DFT results

## V (vanadium) (#229), C_i diffusion
RPBE + harmonic transition-state theory on rescaled r²SCAN geometries and vibrations results
remark: the same calculation in r2SCAN missed its lab check on diffusivities; run without spin, though r2SCAN would give the crystal moments
log₁₀ D (D in m²/s) at 100 °C: -21.9
log₁₀ D (D in m²/s) at 400 °C: -15.1
log₁₀ D (D in m²/s) at 800 °C: -11.9
apparent activation energy of the diffusion coefficient at 400 °C: 1.13 eV
log10 D_0 (D_0 in m²/s, T = 400 °C): -6.6

## substitutional P at the Al site 2.7 Å below the Al-terminated γ-TiAl(110) surface, Miller indices in the 4-atom cell setting
rev-vdW-DF2 results
Δz of P from the topmost clean-surface atoms (positive outward): -2.71 angstrom
off-center displacement of P: 0.02 angstrom
nearest-neighbor P–Al distance: 2.70 angstrom
nearest-neighbor P–Ti distance: 2.74 angstrom
Bader charge on P: -1.69 e
Δr_max (host atoms): 0.11 angstrom

## zinc-blende GeSi (F-43m), C on Ge's site, ordered model, neutral, 1e20 defects/cm³
HSE06 (partly with r²SCAN force constants) + T-matrix and Boltzmann transport results
remark: the same calculation in r2SCAN missed its lab check; the real, disordered material conducts heat much less well
phonon heat conductivity at a temperature of 200 K: 110 W/m-K
phonon heat conductivity at a temperature of 400 K: 60.5 W/m-K
phonon heat conductivity at a temperature of 600 K: 43.3 W/m-K

## Pca2₁ HfO2, in-plane cell vectors of the polar phase's (011) plane scaled by -1% biaxial strain, own orientation of lowest energy
HSE06 on r²SCAN+rVV10 geometries results
remark: not checked against measurements
ΔE_HOMO relative to the polar Pca2_1 film, aligned at the anions: 0.00 eV
conduction-band offset relative to the polar Pca21 film (anion-aligned): 0.00 eV

## clean Cu(111), reaction HfCp(NMe2)3 → Hf(C5H5)(NMe2)2* + NMe2* (HfCp(NMe2)3 = (cyclopentadienyl)tris(dimethylamido)hafnium) at a full inhibitor layer of HCOOH (bound by HCOOH → CHO2* + ½ H2; 6.7 per nm²), less one molecule per cell,, 1.48 nm² supercell
r²SCAN+rVV10 results
remark: the inhibitors move aside, over an unknown barrier
length of the reacting Hf–N bond in the transition-state structure: 3.75 angstrom
length of the reacting Hf–Cu bond in the transition-state structure: 3.86 angstrom
length of the reacting N–Cu bond in the transition-state structure: 2.57 angstrom

## bare α-Al2O3(0001), surface Al atom (bonded to 3 O, and to F of the adsorbate; 0.3 Å above the adsorbate-free surface's top heavy atom) beside reacted WF6 (split into F4W (on Al and O) and 2 × F (on Al)), coverage 0.73 per nm²
HSE06 ΔSCF on r²SCAN+rVV10 geometries results
remark: its lab check passed, but had no case like this; other products may be lower
E_B(Al 2p3/2) − E_B(substrate Al 2p3/2): 0.60 eV

## a-InGaZnO (In:Ga:Zn = 2:1:3), O atom (neighbours Ga at 1.89 Å (which has 4 O), In at 2.14 Å (5 O), In at 2.24 Å (5 O), In at 2.32 Å (5 O); 2.71 Å from the defect) at interstitial H (charge -1; as H on metal; nearest metals Ga at 1.7 Å, Zn at 2.0 Å, Zn at 2.4 Å, Zn at 2.8 Å and Zn at 3.2 Å)
r²SCAN results
remark: such values missed their lab check; a learned potential made the glass; usually not the lowest form at this charge; the sign means little, as η is near 1
¹⁷O QCC (C_Q): 1.83 MHz
EFG asymmetry parameter η: 1

## gas-phase dissociative electron attachment e⁻ + Rh(thd)(CO) → Rh(thd)⁻ + CO, thd: 2,2,6,6-tetramethyl-3,5-heptanedionato
ωB97M-V//ωB97X-D3(BJ) results
remark: not checked against measurements; far from the other functionals; a ground state's spin is unsure; spin-contaminated
reaction threshold energy from thermochemistry at 0 K: 1.40 eV

## F-doped silicon oxide (SiOF) with 7 at.% F (amorphous Si36F8O68 model), reaction Si-F + HF → Si-F + HF of one molecule with one Si-F bond, at one 1.58 Å bond picked for a low transition state, with the attacked Si bonded to F at 1.58, O at 1.60, O at 1.61 and O at 1.61 Å, and the leaving F to Si at 1.58 Å, the 1st of 2 such
r²SCAN on r²SCAN+rVV10 geometries results
remark: barely checked against measurements; the glass is a bond-switching model; probably about 0.2 eV too low, to judge by coupled cluster on molecules
barrier height ΔE‡ relative to the infinitely separated molecule and glass: 1.11 eV
barrier height from the molecule's lowest-energy configuration adjacent to the bond: 1.44 eV

## TaCr2 (P63/mmc), r2SCAN structure
HSE results
average Fermi velocity: 4.03 ×10⁵ m/s

## reaction CH3C* → CH2C* + H* on Si-terminated ZrSi2(021) (axes c < a < b)
RPBE//rev-vdW-DF2 results
remark: not checked against measurements
reaction energy for separately adsorbed reactants and products: 0.39 eV

## HfZrO4 (Pc), Ge on Hf's site, polar orthorhombic phase, Hf and Zr in alternate (001) planes, charge 0, atom: Hf with 7 O at 2.01 to 2.30 Å, 3.7 Å from the defect
PBEsol ΔSCF on r²SCAN geometries results
remark: such values missed their lab check, which had only other elements; the frozen core may make Hf's shifts 10 to 20% too large
change in hafnium 4f binding energy from its perfect-crystal value: -0.26 eV